PBE0@PBE gives the AlB2P3 (110) surface in Cmc2_1, No. 36 (10.3 Å thick) a computed bandgap energy of 2.39 eV. r2SCAN gives an Al substitutional on Mg (site 3 of 3) in ordered Mg0.75Zn0.25F2 in Pmmm, No. 47 (substitution level 1/9) (remark: doubtful) a total spin moment ms of the cell of 0.217 μ_B and a maximum site-projected spin moment of 0.027 μ_B. PET-OMat-S (machine-learned potential) gives a 2D form of Ta2PdS6 in C2/m, No. 12 (number of layers: 1) (remark: doubtful: it includes the strain energy of another functional's geometry) a formation energy of -0.86 eV/atom. optB88-vdW predicts that ZrMoS4 in P-6m2, No. 187 (remark: doubtful) has a near-Fermi-level density of states (DOS, window half-width ≈ 0.4 eV) of 0.177 states/eV per atom.